compound	symmetry	method	result
V7W2Mo2	C2/m	DFT-r2SCAN	cell volume per atom 14.2 Å³ per atom
La$_2$Pd$_6$GeB	R$\bar{3}$m, rhombohedral	DFT-r2SCAN	Fermi-level DOS projected onto La 5d orbitals (per eV per La atom) 0.78; Fermi-level DOS projected onto La 4f orbitals (per eV per La atom) 0.088; Fermi-level DOS projected onto Pd 4d orbitals (per eV per Pd atom) 0.39; Fermi-level DOS projected onto Ge 4s orbitals (per eV per Ge atom) 0.020; Fermi-level DOS projected onto Ge 4p orbitals (per eV per Ge atom) 1.38; Fermi-level DOS projected onto B 2p orbitals (per eV per B atom) 0.41
AgCuCr$_4$Se$_8$	F$\bar{4}$3m, cubic	DFT-r2SCAN	average Ag Bader charge 0.36 e; average Cu Bader charge 0.52 e; average Cr Bader charge 1.24 e; average Se Bader charge -0.73 e
Cu$_2$TcBr$_6$	R$\bar{3}$, rhombohedral	r2SCAN+rVV10	largest spin magnetic moment in an atom-centered sphere 2.07 μ_B
Cs$_4$Rb$_3$KH$_8$	R$\bar{3}$m, rhombohedral	r2SCAN+rVV10	number of 1s electrons per hydrogen atom in filled states 1.6; centre of gravity of the occupied H 1s states with respect to the top of the valence band -0.66 eV
In$_2$WO$_6$	P4$_2$/mnm, tetragonal	DFT-r2SCAN	elastic constant C$_{11}$ 242 GPa; elastic constant C$_{12}$ 176 GPa; elastic constant C$_{13}$ 138 GPa; elastic constant C$_{33}$ 390 GPa; elastic constant C$_{44}$ 71.9 GPa; elastic constant C$_{66}$ 167 GPa
Ti$_6$BTe$_2$	P$\bar{6}$2m, hexagonal	DFT-r2SCAN	Re ε$_r$ at 633 nm wavelength -1.2; dielectric loss factor ε″ at 633 nm wavelength 22
La$_8$InBi$_5$	I$\bar{4}$, tetragonal	r2SCAN+rVV10	ρλ figure of merit along the worst transport axis 60.9 ×10⁻¹⁶ Ω m²; transport spin polarisation 60 %
YCuGe	P6$_3$/mmc, hexagonal	DFT-r2SCAN	bare Drude plasma energy 2.65 eV; lowest unscreened intraband plasma energy over electric-field directions 1.80 eV; energy of the lowest plasmon mode 14.72 eV; plasmonic quality factor −ε$_1$/ε$_2$ at 633 nm 0.40; total solar absorptance of an opaque surface 47 %; light transmittance τ$_v$ of a 10 nm layer 37 %
Pd$_3$In$_2$P	Cmcm, orthorhombic	DFT-r2SCAN	ρλ figure of merit along the worst transport axis 18.5 ×10⁻¹⁶ Ω m²
Sc3TaAl8	R3m	DFT-r2SCAN	average Sc Bader charge 1.37 e; average Ta Bader charge -0.05 e; average Al Bader charge -0.51 e
BaSr(SeO4)2	R-3	DFT-r2SCAN	m$_e$* 0.57 mₑ